First-principles data

Compound & Space group & Functional & Result \\
\hline
La2Au3Zn4Ga & P-4m2 & DFT-r2SCAN & Au–Zn nearest-neighbor distance 2.56 angstrom; Zn–Ga nearest-neighbor distance 2.59 angstrom; La–Zn nearest-neighbor distance 3.32 angstrom \\
V2WMo2 & C2/m & DFT-r2SCAN & V–Mo nearest-neighbor distance 2.64 angstrom; W–Mo nearest-neighbor distance 2.66 angstrom \\
orthorhombic Cr$_2$GeN & Cmcm, No. 63 & DFT-r2SCAN & Cr–N nearest-neighbor distance 2.06 angstrom; Cr–Ge nearest-neighbor distance 2.59 angstrom \\
Ba5S4Br & Immm & r²SCAN+rVV10 & Ba–S nearest-neighbor distance 3.07 angstrom; Ba–Br nearest-neighbor distance 3.20 angstrom \\
tetragonal ordered Mg$_{0.25}$Zn$_{0.75}$Zr & P4/mmm, No. 123 & DFT-r2SCAN & Zr–Zn nearest-neighbor distance 2.89 angstrom; Mg–Zr nearest-neighbor distance 2.94 angstrom \\
TmCuGe & P63/mmc & DFT-r2SCAN & Cu–Ge nearest-neighbor distance 2.40 angstrom; Tm–Cu nearest-neighbor distance 3.02 angstrom \\
AuCsBr4 & P2_1/c & r²SCAN+rVV10 & Au–Br nearest-neighbor distance 2.44 angstrom; Cs–Br nearest-neighbor distance 3.61 angstrom \\
monoclinic CuTa$_2$Te$_4$ & Pm, No. 6 & DFT-r2SCAN & Cu–Te nearest-neighbor distance 2.58 angstrom; Ta–Te nearest-neighbor distance 2.73 angstrom \\
triclinic Ba$_2$ZnSc(BO$_3$)$_3$ & P-1, No. 2 & DFT-r2SCAN & B–O nearest-neighbor distance 1.37 angstrom; Zn–O nearest-neighbor distance 1.92 angstrom; Sc–O nearest-neighbor distance 2.07 angstrom; Ba–O nearest-neighbor distance 2.67 angstrom \\
cubic NiPtCuIn & F-43m, No. 216 & DFT-r2SCAN & Ni–Cu nearest-neighbor distance 2.65 angstrom; Pt–Cu nearest-neighbor distance 2.65 angstrom; Pt–In nearest-neighbor distance 2.65 angstrom \\
triclinic KCu$_2$MnCl$_8$ & P-1, No. 2 & r²SCAN+U+rVV10 & Cu–Cl nearest-neighbor distance 2.29 angstrom; Mn–Cl nearest-neighbor distance 2.30 angstrom; K–Cl nearest-neighbor distance 3.19 angstrom \\
monoclinic Cs$_2$TcBr$_4$Cl$_2$ & C2/m, No. 12 & r²SCAN+rVV10 & Tc–Cl nearest-neighbor distance 2.37 angstrom; Tc–Br nearest-neighbor distance 2.52 angstrom; Cs–Br nearest-neighbor distance 3.64 angstrom \\
tetragonal Ti$_2$VSi$_2$ & P4/mbm, No. 127 & DFT-r2SCAN & smallest silicon–silicon separation d$_{min}$ 2.36 angstrom; Ti–Si nearest-neighbor distance 2.51 angstrom; V–Si nearest-neighbor distance 2.53 angstrom \\
tetragonal La$_2$CoGaC & P4/mmm, No. 123 & DFT-r2SCAN & Co–C nearest-neighbor distance 1.83 angstrom; La–C nearest-neighbor distance 2.71 angstrom; La–Ga nearest-neighbor distance 3.27 angstrom \\
hexagonal NdPtSn & P-62m, No. 189 & DFT-r2SCAN & Pt–Sn nearest-neighbor distance 2.82 angstrom; Nd–Pt nearest-neighbor distance 3.09 angstrom \\
triclinic USeBr & P-1, No. 2 & r²SCAN+rVV10 & U–Se nearest-neighbor distance 2.93 angstrom; U–Br nearest-neighbor distance 3.05 angstrom \\
orthorhombic V$_2$RuB$_2$ & Cmmm, No. 65 & DFT-r2SCAN & smallest boron–boron separation d$_{min}$ 1.76 angstrom; V–B nearest-neighbor distance 2.22 angstrom; Ru–B nearest-neighbor distance 2.30 angstrom \\
hexagonal Y$_3$NiGa$_3$Ge$_2$ & P-62m, No. 189 & DFT-r2SCAN & Ni–Ga nearest-neighbor distance 2.60 angstrom; Ga–Ge nearest-neighbor distance 2.76 angstrom; Y–Ni nearest-neighbor distance 2.78 angstrom \\
monoclinic FrAsSe$_3$ & P2$_1$, No. 4 & r²SCAN+rVV10 & As–Se nearest-neighbor distance 2.27 angstrom; smallest selenium–selenium separation d$_{min}$ 2.33 angstrom; Fr–Se nearest-neighbor distance 3.66 angstrom \\
Sc2Ni4AlGe3 & P-4m2 & DFT-r2SCAN & Ni–Ge nearest-neighbor distance 2.25 angstrom; Ni–Al nearest-neighbor distance 2.38 angstrom; Sc–Ge nearest-neighbor distance 2.92 angstrom \\
monoclinic C$_{18}$H$_{12}$N$_2$S$_2$ & C2, No. 5 & r²SCAN+rVV10 & C–H nearest-neighbor distance 1.08 angstrom; C–N nearest-neighbor distance 1.32 angstrom; smallest carbon–carbon separation d$_{min}$ 1.39 angstrom; N–S nearest-neighbor distance 1.64 angstrom \\
tetragonal Sc$_2$Mg$_2$Ag$_2$CdTl & P-4m2, No. 115 & DFT-r2SCAN & Mg–Ag nearest-neighbor distance 2.94 angstrom; Mg–Cd nearest-neighbor distance 2.94 angstrom; Sc–Ag nearest-neighbor distance 2.97 angstrom; Sc–Tl nearest-neighbor distance 2.97 angstrom \\
tetragonal Cs$_2$K$_2$OBr$_2$ & I4/mmm, No. 139 & r²SCAN+rVV10 & K–O nearest-neighbor distance 2.62 angstrom; Cs–O nearest-neighbor distance 2.75 angstrom; K–Br nearest-neighbor distance 3.47 angstrom \\
monoclinic K$_3$LaCl$_6$ & P2$_1$/c, No. 14 & r²SCAN+rVV10 & La–Cl nearest-neighbor distance 2.78 angstrom; K–Cl nearest-neighbor distance 3.02 angstrom \\